Calculated properties

Calculations on neutral interstitial H in zinc-blende ZnSe (32-atom supercell) with PBE+D3 yield a total magnetic moment per cell of 0.926 Bohr magnetons and a largest atomic spin magnetic moment of 0.223 Bohr magnetons.
With PBE, we obtain for a substitutional Ta impurity at the W site in NbWS4 [P-6m2] (1 out of 4) (remark: doubtful) a density of states N(E) averaged over approximately EF ± 0.4 eV of 0.461 states/eV per atom.